transition-state theory on rev-vdW-DF2//r2SCAN+rVV10 gives H2O adsorbed on a full inhibitor layer of butyl(dimethylamino)dimethylsilane (bound by SiMe2(nBu)(NMe2) + H* → SiC6H15* + C2H7N; 2.1 per nm²) on a-SiO₂ with an OH site density of 4.1 sites/nm² (10 Pa gas pressure, 1.45 nm² cell) (remark: r2SCAN+rVV10 missed its lab check on layers' densities and losses; one patch of a glass that a learned potential made; the slab has a lower form) a log10(θ) at adsorption-desorption equilibrium for the intact molecule, 250 °C, reactions ignored of -8.8. transition-state theory on r2SCAN+rVV10 gives tricarbonyl(trimethylenemethane)ruthenium adsorbed on a full inhibitor layer of 1,3-dimethylimidazol-2-ylidene (bound by IMe → C5H7N2* + ½ H2; 3.4 per nm²), less one molecule per cell, on bare (100) face of TiN (10 Pa gas pressure, 1.78 nm² cell) (remark: not checked against measurements; with estimated vibrations) a log10(θ) at adsorption-desorption equilibrium for the intact molecule, 250 °C, reactions ignored of -6.5. transition-state theory on rev-vdW-DF2//r2SCAN+rVV10 gives tetraisopropoxohafnium adsorbed on a full inhibitor layer of butanethiol (bound by BuSH → C4H9S* + ½ H2; 6.1 per nm²), less one molecule per cell, on clean (110) facet of W (10 Pa gas pressure, 1.48 nm² cell) (remark: not checked against measurements; the reference layer relaxed to a lower form; with estimated vibrations) a log10(θ) at adsorption-desorption equilibrium for the intact molecule, 250 °C, reactions ignored of -10.7. transition-state theory on rev-vdW-DF2//r2SCAN+rVV10 predicts that dimethylbis(methylcyclopentadienyl)hafnium adsorbed on a full inhibitor layer of butanethiol (bound by BuSH → C4H9S* + ½ H2; 6.1 per nm²), less one molecule per cell, on clean (111) facet of Cu (10 Pa gas pressure, 1.48 nm² cell) (remark: not checked against measurements; with estimated vibrations) has a log10(θ) at adsorption-desorption equilibrium for the intact molecule, 250 °C, reactions ignored of -10.1. transition-state theory on r2SCAN+rVV10 gives tetrakis(dimethylamido)hafnium adsorbed on a full inhibitor layer of butylsilane (bound by SiH3(nBu) → SiC4H10* + H2; 6.3 per nm²), less one molecule per cell, on clean (0001) facet of Ru (10 Pa gas pressure, 1.57 nm² cell) (remark: not checked against measurements; the reference layer relaxed to a lower form; with estimated vibrations) a log10(θ) at adsorption-desorption equilibrium for the intact molecule, 250 °C, reactions ignored of -10.1. transition-state theory on r2SCAN+rVV10 gives tetrakis(dimethylamido)hafnium adsorbed on HfO₂ (amorphous, 6.7 surface F per nm²) (10 Pa gas pressure, 1.19 nm² cell) (remark: not checked against measurements; one patch of a glass that a learned potential made; the slab has a lower form) a log10(θ) at adsorption-desorption equilibrium for the intact molecule, 250 °C, reactions ignored of 0.0.